PET-OMat-S (machine-learned potential) gives K5CuSb2 (R-3m, rhombohedral) (-2.4% biaxial strain in the (0001) plane) a strain energy of 6.012 meV/atom and an average in-plane stress (σxx + σyy)/2 (tensile > 0) of -1.140 GPa.

PBE+D3(BJ) predicts that Li4BaN2 (I41/amd, tetragonal) (+1% biaxial strain in the (110) plane, other dimensions held) has a strain energy of 1.229 meV/atom and an average in-plane stress (σxx + σyy)/2 (tensile > 0) of 1.248 GPa.

DFT-PBEsol predicts that SnSi3C4 (P3m1, trigonal) (+3% biaxial strain in the (0001) plane) has a strain energy of 29.82 meV/atom and an average in-plane stress (σxx + σyy)/2 (tensile > 0) of 12.88 GPa.

PET-MAD-S 1.6 (machine-learned potential) predicts that Ti5W3C4 (R3m, rhombohedral) (+1% biaxial strain in the (0001) plane, other dimensions held) has a strain energy of 3.663 meV/atom and an average in-plane stress (σxx + σyy)/2 (tensile > 0) of 4.505 GPa.

SevenNet-l3i5 (machine-learned potential) predicts that AlGaO3 (R3c, rhombohedral) (+3.6% biaxial strain in the (0001) plane) has a strain energy of 34.38 meV/atom and an average in-plane stress (σxx + σyy)/2 (tensile > 0) of 15.58 GPa.

DFT-PBE gives W3MoO12 (Pmm2) (-0.8% biaxial strain in the (001) plane) a strain energy of 2.430 meV/atom and an average in-plane stress (σxx + σyy)/2 (tensile > 0) of -3.191 GPa.

PET-OMat-S (machine-learned potential) gives Sn3GeO8 (C2/m) (-2.4% uniaxial strain along [010], other dimensions held) a strain energy of 8.980 meV/atom and an axial stress under uniaxial loading (tensile positive) of -10.34 GPa.

GFN1-xTB (tight binding) predicts that SiGe (P-6m2, hexagonal) (+2% uniaxial strain along [11-20], other dimensions held) has a strain energy of 3.731 meV/atom and an axial stress under uniaxial loading (tensile positive) of 2.493 GPa.

PET-OMAD-S (machine-learned potential) gives a sheet of PtS2 (+4% biaxial strain in its plane) a strain energy of 31.96 meV/atom and an avg. in-plane σ2D (tension > 0) of 3.379 N/m.

WC gives orthorhombic perovskite calcium titanate (+1% uniaxial strain along [001], other dimensions held) a strain energy of 1.071 meV/atom and an axial stress under uniaxial loading (tensile positive) of 3.073 GPa.

WC predicts that Ga5PAs4 (I-4, tetragonal) (-0.75% biaxial strain in the (001) plane) has a strain energy of 0.956 meV/atom and an average in-plane stress (σxx + σyy)/2 (tensile > 0) of -0.902 GPa.

DFT-PBEsol predicts that GeSi3O8 (P3, trigonal) (-2.4% biaxial strain in the (0001) plane) has a strain energy of 4.436 meV/atom and an average in-plane stress (σxx + σyy)/2 (tensile > 0) of -1.575 GPa.

CHGNet 0.3.0 (machine-learned potential) predicts that orthorhombic perovskite sodium zinc fluoride (+3% biaxial strain in the (001) plane, other dimensions held) has a strain energy of 9.720 meV/atom and an average in-plane stress (σxx + σyy)/2 (tensile > 0) of 3.928 GPa.

GFN1-xTB (tight binding) predicts that SiSn (Fmmm, orthorhombic) (-1.2% biaxial strain in the (010) plane) (remark: doubtful: it relaxed to a cell whose proportions differ from the given one's by over 8%) has a strain energy of 2.220 meV/atom and an average in-plane stress (σxx + σyy)/2 (tensile > 0) of -1.008 GPa.

DFT-r2SCAN gives L21 TiFe2Sn (-2.4% biaxial strain in the (001) plane, other dimensions held) a strain energy of 26.28 meV/atom and an average in-plane stress (σxx + σyy)/2 (tensile > 0) of -13.33 GPa.

DFT-r2SCAN predicts that orthorhombic WSnO4 (+2.4% biaxial strain in the (010) plane, other dimensions held) has a strain energy of 7.452 meV/atom and an average in-plane stress (σxx + σyy)/2 (tensile > 0) of 3.771 GPa.

PET-OMAD-S+D3(BJ) (machine-learned potential) gives Mo2SSe2Te (Cm) (-1.2% uniaxial strain along [001]) a strain energy of 1.408 meV/atom and an axial stress under uniaxial loading (tensile positive) of -2.006 GPa.

DFT-PBEsol gives Pb2TeS (R-3m, rhombohedral) (+2% uniaxial strain along [11-20]) a strain energy of 1.872 meV/atom and an axial stress under uniaxial loading (tensile positive) of 1.068 GPa.

r2SCAN+D4 predicts that In2GaAs3 (P3m1) (+4.5% biaxial strain in the (0001) plane) has a strain energy of 39.30 meV/atom and an average in-plane stress (σxx + σyy)/2 (tensile > 0) of 4.990 GPa.

SevenNet-0 (machine-learned potential) predicts that Mo2GeSi3 (Amm2) (+1.6% uniaxial strain along [100]) has a strain energy of 1.368 meV/atom and an axial stress under uniaxial loading (tensile positive) of 1.961 GPa.

PET-OMat-S (machine-learned potential) predicts that LiMnAsO4 (I-4) (+1.6% uniaxial strain along [001]) has a strain energy of 0.229 meV/atom and an axial stress under uniaxial loading (tensile positive) of 0.353 GPa.

MACE-MPA-0 (machine-learned potential) predicts that CrB-type YSi (Cmcm) (-2.4% biaxial strain in the (100) plane) has a strain energy of 12.98 meV/atom and an average in-plane stress (σxx + σyy)/2 (tensile > 0) of -4.189 GPa.

MACE-MPA-0 (machine-learned potential) gives HfV2H4 (I41/a, tetragonal) (-2% biaxial strain in the (100) plane) a strain energy of 5.655 meV/atom and an average in-plane stress (σxx + σyy)/2 (tensile > 0) of -5.664 GPa.

DFT-PBE gives SrLuAl4Ge4 (P2/m, monoclinic) (+0.8% biaxial strain in the (001) plane) (remark: doubtful) a strain energy of 1.056 meV/atom.